Calculated properties

| Compound | Space group | Method | Computed bandgap energy [eV] | measured |
|---|---|---|---|---|
| La2Ni12P7 | P-6, no. 174 | r²SCAN | 0.0 | - |
| α-Ba2ZrF8 | - | HSE | 8.5 | - |
| YCo2SiC | Cmcm, no. 63 | r²SCAN | 0.0 | - |
| Zn4Mn5Te3O18 | C2/c, no. 15 | HSE | 1.9 | - |
| UCoB4 | Pbam | r²SCAN | 0.0 | - |
| CdZnGe2As4 | I-4 | GW (G0W0 from r²SCAN) | 0.6 | - |
| Pd4GeSe8 | R-3m | r²SCAN | 0.0 | - |
| Cr3Ni12Zn | P4/mmm, no. 123 | r²SCAN | 0.0 | - |
| Cs2SrCaSb2 | P-4m2, no. 115 | r²SCAN+rVV10 | 1.9 | - |
| C12H7Cl2NO6 | Pc, no. 7 | HSE | 2.3 | - |
| MgUB2O7 | Pbcm | HSE | 4.4 | - |
| Ta6O13 | C2/m, no. 12 | HSE | 0.0 | - |
| YAgSnS4 | Imma, no. 74 | HSE | 0.9 | - |
| Sc4MgIr2Cu | R-3m, no. 166 | r²SCAN | 0.0 | - |
| CsBiCr2O8 | C2/m, no. 12 | HSE | 2.8 | - |
| MgGaAlTe3Se | P1, no. 1 | HSE | 2.4 | - |
| CaLa2Sn2 | P4/mbm, no. 127 | r²SCAN | 0.0 | - |
| KReBr6 | C2/c, no. 15 | r²SCAN+rVV10 | 0.0 | - |
| Y2NiSi2 | C2/m | r²SCAN | 0.0 | - |
| Rb2CdNp3O12 | P-1, no. 2 | r²SCAN+U | 1.5 | - |
| Ti5VIr4 | Pmma, no. 51 | r²SCAN | 0.0 | - |
| cubic sodium metatantalate | Pm-3m, no. 221 | HSE | 3.8 | NaTaO3 (orthorhombic, Pnma): band gap = 4.1 eV (direct) |
| NiPd5Te | P4/mmm, no. 123 | HSE | 0.0 | - |
| Sc4Pb2N | I4/mmm, no. 139 | r²SCAN | 0.0 | - |